Computed values

α-Sr2CrO4 (I4/mmm) (spins 120° spiral) was studied in BLYP, where its density of states N(E) averaged over approximately EF ± 0.4 eV equals 0.451 states/eV per atom and its largest local spin magnetic moment μ_spin equals 1.664 μB.